First-principles data

## silicon-I, Fe_Si defect, charge -1, spin 5/2, about Td symmetry, nucleus: Fe with 4 Si at 2.39 Å, part of the defect and with the most spin
r2SCAN on HSE06 geometries results
atomic spin population (Voronoi partitioning): 3.636 electrons

## zinc-blende ZnS (space group F-43m), As on S's site, with the pure elements as reservoirs
r2SCAN with HSE06 band edges results
remark: not checked against measurements
formation energy (EF = Eg/2): 2.33 eV
preferred defect charge q with the electron chemical potential at mid-gap: -1 e

## the product complex of the gas-phase reaction Ru(C2H5)Cp(CO)2 + Si(O)(OSiH3)3 → Ru(CH3CH)Cp(CO)2 + Si(OH)(OSiH3)3, doublet; second reactant: a molecular model of a non-bridging oxygen, which is an Si-O radical; surface modeled: silica
PBE0-D3(BJ)//ωB97X-D3(BJ) results
remark: not checked against measurements
enthalpy minus the summed enthalpies of the isolated reactants, all at 298 K: -157.3 kJ/mol

## reaction Al(acac)Cl* → AlCl* + acac* on Al-terminated θ-CuAl2(001), acac: acetylacetonate
optB88-vdW//rev-vdW-DF2 results
remark: this method puts whole depositions too far uphill; the surface itself rearranges
ΔrE for separately adsorbed species: 0.70 eV

## amorphous Ta2O5 with 4.7 OH per nm², full inhibitor layer of butanethiol (bound by BuSH + OH* → C4H9S* + H2O), 1.27 nm² cell, 3.1 molecules per nm²
ωB97M-V//r2SCAN+rVV10 results
remark: r2SCAN+rVV10 missed its lab check on layers' densities and losses; one patch of a glass that a learned potential made; the full layer is unfavourable at 200 °C and 100 Pa; the slab has a lower form
mean energy of reaction per molecule: -0.03 eV
reaction energy of putting back the most weakly held molecule: -0.13 eV

## amorphous InGaZnO₄ (a-InGaZnO₄), O atom (bonded to 1 In, 2 Ga and 1 Zn; 3.53 Å from the defect) at interstitial H (charge +1; as a hydroxyl; nearest metals In at 2.5 Å, In at 2.7 Å, Ga at 2.7 Å, Ga at 2.9 Å and In at 3.1 Å)
HSE06 on r2SCAN geometries results
remark: such values missed their lab check; a learned potential made the glass
¹⁷O quadrupolar coupling constant C_Q: -2.32 MHz

## clean Mo(110), reaction [C4H7O]* + Mo(PhEt)2 → [C4H7O]Mo(PhEt)* + PhEt (Mo(PhEt)2 = bis(ethylbenzene)molybdenum) at a full inhibitor layer of butanal (bound by butanal → C4H7O* + ½ H2; 5.9 per nm²), supercell area of 1.54 nm²
rev-vdW-DF2//r2SCAN+rVV10 results
remark: not checked against measurements; a product has no bond to the surface, and might desorb; the separated products may be too high
E(separated products) − E(separated reactants): 1.99 eV

## (100) HfF₄ surface, reaction Hf* + 4 F* + 2 Ga(NMe2)3(g) → Hf vacancy + HfF2(NMe2)2(g) + 2 GaF(NMe2)2(g) at a top Hf atom (originally bonded to 6 F), cell area 1.52 nm²
r2SCAN+rVV10 results
remark: this method missed its lab check on which materials etch
overall reaction energy, normalized per atom removed: 4.43 eV

## EtCOOH adsorbed on β-Si3N4(0001) with 6.0 F and 6.0 NH per nm², coverage 0.67 per nm², intact
r2SCAN+rVV10 results
remark: not checked against measurements
E_slab+ads − E_slab − E_ads,free: -0.76 eV

## gaseous In(OMe)2, name: dimethoxoindium
ωB97X-D3(BJ) results
zero-point energy: 2.232 eV

## gaseous WI3, 10 Pa in N₂ carrier gas at 100 Pa
unimolecular rate theory on r2SCAN-D4//PBE0-D3(BJ) results
remark: the same calculation in ωB97M-V missed its lab check on main-group rates
common logarithm of the upper bound to the total one-step unimolecular thermal decomposition rate in s⁻¹ at 100 °C: -27.1
common logarithm of the upper bound to the total one-step unimolecular thermal decomposition rate in s⁻¹ at 200 °C: -18.8
common logarithm of the upper bound to the total one-step unimolecular thermal decomposition rate in s⁻¹ at 300 °C: -13.5
common logarithm of the upper bound to the total one-step unimolecular thermal decomposition rate in s⁻¹ at 400 °C: -9.8

## a free-standing (100) film of 6 cation layers cut from polar orthorhombic (Pca21) HfO2, polar axis c, with 1 NH3 taken up on each face per 25 Å² cell
r2SCAN+rVV10 results
remark: not checked against measurements; sensitive to the arrangement of H; the k-mesh can miss a band edge
depth of the bulk conduction band minimum below the higher of the two surface vacuum levels: 1.75 eV
bulk-referenced electron affinity (lower-vacuum-level side): 0.53 eV

## isolated Ir adatom on O-terminated TiN(111) (a full O monolayer in place of the next N layer), prior to any reaction with the substrate
r2SCAN+rVV10 results
remark: this method missed its lab check; rests on an intact structure that is metastable against reacting with the surface; an idealized termination
atomic binding energy to the surface, referenced to the atom in vacuum (positive if bound): 1.63 eV

## RuO₄* → RuO₃* + O* on the Al-terminated RuAl(100) surface
optB88-vdW//rev-vdW-DF2 results
remark: this method puts whole depositions too far uphill; the surface itself rearranges
ΔrE for separately adsorbed species: -0.08 eV

## dissociation of adsorbed BH₂F into adsorbed BHF and H on Ru(0001)
optB88-vdW//rev-vdW-DF2 results
remark: the same calculation in rev-vdW-DF2 missed its lab check; a bond is so stretched that an adsorbate may be little more than its pieces; a reactant or product has no intact minimum
energy barrier for the surface reaction from the adsorbed initial state: 0.09 eV

## single Cu adatom atop a coherently strained Ir monolayer on Cu(111)
r2SCAN+rVV10 results
remark: this method missed its lab check on metal adatoms; probably depends on the cell's size; the added element's arrangement is assumed
adatom adsorption energy, E_ads = E(slab+atom) − E(slab) − E(atom): -3.881 eV

## Cl at the asymmetric 52.2° grain boundary (3 -4 0)/(2 -11 10) (Σ75) in bcc W, lowest arrangement found, 2.66 solute atoms per nm²
r2SCAN + Landauer transport results
remark: this method missed its lab check on pure metals' clean boundaries; the solute changed the boundary's structure
solute contribution to the specific grain boundary resistance: 0.052 fΩ m²
areal resistance: 1.68 fΩ m²
electron reflection coefficient R (mean), (3 -4 0) side incidence: 57.6 %
electron reflection coefficient R (mean), (2 -11 10) side incidence: 58.0 %
ballistic Landauer conductance per unit area: 0.3444 ×10¹⁵ S/m²

## yttrium-doped wurtzite GaN (8.33% of cation sites), (0001) layer biaxially strained by 0%, one quasi-random Ga₄₄Y₄N₄₈ structure, one polar domain
DFT (PBEsol) results
remark: the same calculation in r2SCAN+rVV10 missed its lab check
d33,f along the film normal: 3.51 pm/V

## first transition state in the aqueous cleavage of the Si-O bond of Si(OH)3-OSi(OH)F2 (a cluster model of SiO2) by acid hydrolysis with H3O⁺, 3 further explicit waters, etchant at 1 mol/L, associative path; at this point: Si-O forms
ωB97M-V/SMD//B3LYP-D4 results
WBI(Si–O_leaving): 0.62
partial charge on the central Si from IAO population analysis: 1.93 e
IAO charge q(O) of the leaving atom: -1.03 e
Si-O Wiberg bond order (forming bond): 0.21

## adlayer of acac on Sc/Si-terminated ScSi(010) (axes c < a < b), 1.6 nm² cell, acac: acetylacetonate
r2SCAN+rVV10//rev-vdW-DF2 results
remark: not checked against measurements; lies above a mixture of thinner and denser layers in rev-vdW-DF2
adlayer energy of formation normalized per adsorbate, 1.3 adsorbates per nm², reference gases CH₄, H₂O and H₂: 2.73 eV
adlayer energy of formation normalized per adsorbate, 1.9 adsorbates per nm², reference gases CH₄, H₂O and H₂: 2.67 eV

## CF₃COOH adsorbed on the clean α-Al₂O₃(0001) surface, intact molecule, surface coverage 0.73 nm^-2
r2SCAN+rVV10 results
remark: at best metastable, as a reacted form is lower in r2SCAN+rVV10; a bond of the surface opens
net atoms-in-molecules (Bader) charge on the adsorbate: -0.43 e
vacuum energy level shift on adsorption: 0.61 eV

## cobalt (space group P6₃/mmc), (0001) cleavage with Re replacing Co atoms at the fracture plane, Re coverage 4.78 atoms nm⁻² or 1 per 4 primitive 1×1 cells, no net cell charge, cleavage through a 1.98 Å interlayer gap
DFT (PBEsol) results
remark: this method missed its lab check
change in relaxed cleavage energy per rhenium atom (energy of segregation from the crystal to the cleaved surface, negative means embrittlement): 0.33 eV
relative change in relaxed cleavage energy compared with the pristine crystal: 5.0 %

## Si–Ge bond cleavage in Si(GeH₃)(OH)₂-GeH₃ (SiGe cluster model) by HF with HCl in aqueous solution, with 3 extra water molecules treated explicitly, 1 mol L⁻¹ preassembled etchant, via an associative pathway
ωB97M-V/SMD//B3LYP-D4 results
remark: this method missed its lab check
relative electronic energy of the pre-reactive complex (separated reactants set to zero): -47.9 kJ/mol
ΔE_elec of TS1 (Si–F formation, H transfer) vs. separated reactants: -7.7 kJ/mol
electronic energy of INT1 (adduct) relative to the isolated reactants: -25.8 kJ/mol
Eel(TS2, Si–Ge cleavage) − Eel(separated reactants): -8.7 kJ/mol
electronic energy of the second intermediate (bond cleaved, new group on the central atom) relative to the separated reactants: -14.5 kJ/mol
third transition-state electronic energy for 2 hydrogen transfers, referenced to infinitely separated reactants: -8.1 kJ/mol

## charge-compensated Al/Ce co-doped polar orthorhombic ZrO₂ (Pca2_1) with Al on 6.25% and Ce on 3.12% of cation sites and vacancies on 1.56% of O sites, at zero stress, single quasirandom Zr₂₉Al₂CeO₆₃ supercell without domain walls, tensor axes: 1 long axis, 3 along P (P = 0 in fluorite)
r2SCAN+rVV10 results
remark: not checked against measurements
C11: 330 GPa
C22: 376 GPa
C33: 365 GPa
C23: 128 GPa
C13: 108 GPa
C12: 135 GPa